{"formula": "CH3* → CH2* + H* on CH3-precovered Ru(0001) (6.9 CH3/nm²)", "case": "cell cross-section 1.02 nm^2", "xc": "harmonic transition-state theory on RPBE//rev-vdW-DF2", "log10 of the forward rate coefficient in s⁻¹ at 200 °C": 6.6, "log10 of the forward rate coefficient in s⁻¹ at 300 °C": 7.7, "log10 of the forward rate coefficient in s⁻¹ at 400 °C": 8.5, "log10 of the reverse rate coefficient in s⁻¹ per surface site at 300 °C, for unit coverages of the reacting species": 10.9}
{"formula": "reaction of adsorbed Al(CH3)2 with adsorbed MoO2Cl2 to form adsorbed Al(CH3)2Cl and MoO2Cl on Mo(321)", "xc": "harmonic transition-state theory on r2SCAN+rVV10//rev-vdW-DF2", "remark": "the same calculation in rev-vdW-DF2 missed its lab check on barriers; the barrier may be too low, as DFT didn't follow the whole path; a much lower path may exist", "log10 of the forward rate constant in site⁻¹ s⁻¹ at 200 °C and unit coverages": -10.2, "log10 of the forward rate constant in site⁻¹ s⁻¹ at 300 °C and unit coverages": -6.2, "log10 of the forward rate constant in site⁻¹ s⁻¹ at 400 °C and unit coverages": -3.3, "log10 of the reverse rate coefficient in s⁻¹ per surface site at 300 °C, for unit coverages of the reacting species": -5.0}
{"formula": "dissociation of adsorbed C2H2 into 2 adsorbed CH on Rh(111) at an O precoverage of 11.9 nm⁻²", "case": "cell cross-section 1.01 nm^2", "xc": "harmonic transition-state theory on optB88-vdW//rev-vdW-DF2", "remark": "the same calculation in rev-vdW-DF2 missed its lab check on clean surfaces' barriers; the layer rearranges into a higher form than its reference, and a lower one may exist", "log10 of the forward rate coefficient in s⁻¹ at 200 °C": -3.3, "log10 of the forward rate coefficient in s⁻¹ at 300 °C": -0.5, "log10 of the forward rate coefficient in s⁻¹ at 400 °C": 1.6, "log10 of the reverse rate coefficient in s⁻¹ per surface site at 300 °C, for unit coverages of the reacting species": 0.1}